Relaxed structures from a DFT study of the reaction BH3(g) → BH2* + H* (dissociative adsorption) at the two atoms of one dimer (bare Si and bare Si) on clean Si(001)-2×1, with one Ga atom just under the site

They can include metastable forms and reference structures, such as a clean host or a free molecule. Learned potentials proposed many of the starting structures, and made any amorphous part.

A slab (BGaH35Si111, net moment 1 μB), relaxed in r2SCAN+rVV10 with the first 64 atoms held:
148
Lattice="15.3748 0 0 0 15.3748 0 0 0 25" pbc="T T F"
H 1.922 0.789 6
H 5.766 0.789 6
H 9.609 0.789 6
H 13.453 0.789 6
H 1.922 3.055 6
H 5.766 3.055 6
H 9.609 3.055 6
H 13.453 3.055 6
H 1.922 4.633 6
H 5.766 4.633 6
H 9.609 4.633 6
H 13.453 4.633 6
H 1.922 6.899 6
H 5.766 6.899 6
H 9.609 6.899 6
H 13.453 6.899 6
H 1.922 8.476 6
H 5.766 8.476 6
H 9.609 8.476 6
H 13.453 8.476 6
H 1.922 10.742 6
H 5.766 10.742 6
H 9.609 10.742 6
H 13.453 10.742 6
H 1.922 12.32 6
H 5.766 12.32 6
H 9.609 12.32 6
H 13.453 12.32 6
H 1.922 14.586 6
H 5.766 14.586 6
H 9.609 14.586 6
H 13.453 14.586 6
Si 1.922 1.922 6.968
Si 5.766 1.922 6.968
Si 9.609 1.922 6.968
Si 13.453 1.922 6.968
Si 1.922 5.766 6.968
Si 5.766 5.766 6.968
Si 9.609 5.766 6.968
Si 13.453 5.766 6.968
Si 1.922 9.609 6.968
Si 5.766 9.609 6.968
Si 9.609 9.609 6.968
Si 13.453 9.609 6.968
Si 1.922 13.453 6.968
Si 5.766 13.453 6.968
Si 9.609 13.453 6.968
Si 13.453 13.453 6.968
Si 0 1.922 8.327
Si 3.844 1.922 8.327
Si 7.687 1.922 8.327
Si 11.531 1.922 8.327
Si 0 5.766 8.327
Si 3.844 5.766 8.327
Si 7.687 5.766 8.327
Si 11.531 5.766 8.327
Si 0 9.609 8.327
Si 3.844 9.609 8.327
Si 7.687 9.609 8.327
Si 11.531 9.609 8.327
Si 0 13.453 8.327
Si 3.844 13.453 8.327
Si 7.687 13.453 8.327
Si 11.531 13.453 8.327
Si 3.895 0 9.672
Si 7.65 -0.001 9.675
Si 3.879 3.844 9.686
Si 7.647 3.846 9.696
Si 11.575 3.846 9.669
Si 15.333 3.844 9.669
Si 3.88 7.695 9.669
Si 7.652 7.678 9.698
Si 11.533 7.672 9.724
Si 15.333 7.691 9.688
Si 3.88 11.535 9.693
Si 7.645 11.536 9.688
Si 11.574 11.534 9.672
Si 15.333 11.533 9.673
Si 11.579 15.368 9.686
Si 15.355 15.372 9.685
Si 1.95 0.001 10.941
Si 1.905 3.843 10.932
Si 9.63 3.825 10.935
Si 1.931 7.693 10.935
Si 1.905 11.533 10.941
Si 9.619 11.508 10.928
Si 9.608 15.328 10.932
Si 9.569 7.6 11.039
Si 5.77 0.015 11.125
Si 13.455 3.853 11.116
Si 5.75 7.708 11.118
Si 13.45 7.703 11.149
Si 13.455 11.537 11.121
Si 13.473 15.365 11.136
Si 5.752 3.868 11.151
Si 5.765 11.55 11.157
Si 9.615 1.888 12.215
Si 1.936 1.926 12.264
Si 1.891 5.766 12.251
Si 1.924 9.611 12.269
Si 9.632 9.598 12.253
Si 9.617 13.419 12.286
Si 1.93 13.455 12.268
Si 9.593 5.622 12.409
Si 5.769 1.932 12.537
Si 13.503 1.927 12.508
Si 5.694 5.811 12.528
Si 13.489 5.767 12.534
Si 5.771 9.621 12.549
Si 13.453 9.638 12.548
Si 13.467 13.446 12.546
Si 5.772 13.488 12.556
Si 7.827 1.888 13.734
Si 11.474 1.945 13.719
Si 3.749 1.829 13.802
Si 0.124 2.039 13.798
Si 0.11 5.659 13.801
Si 11.497 5.743 13.8
Si 3.69 5.899 13.774
Si 3.742 9.511 13.803
Si 0.105 9.732 13.8
Si 7.824 9.7 13.772
Si 11.415 9.758 13.775
Si 0.115 13.344 13.804
Si 11.45 13.331 13.815
Si 3.743 13.58 13.808
Si 7.788 13.665 13.834
Ga 7.568 5.991 13.992
Si 0.99 0.004 14.534
Si 2.853 3.86 14.527
Si 0.981 7.7 14.53
Si 2.867 11.545 14.537
Si 8.738 11.686 14.542
Si 10.535 15.348 14.522
Si 8.512 3.957 14.572
Si 10.762 7.746 14.764
Si 10.814 3.826 14.939
Si 8.432 7.871 15.102
Si 3.211 0.018 15.261
Si 8.322 0.111 15.256
Si 0.631 3.849 15.266
Si 3.2 7.697 15.258
Si 0.644 11.537 15.264
Si 10.952 11.544 15.297
H 11.017 7.775 16.354
B 9.659 7.864 16.731
H 9.596 6.831 17.334
H 9.75 8.91 17.306
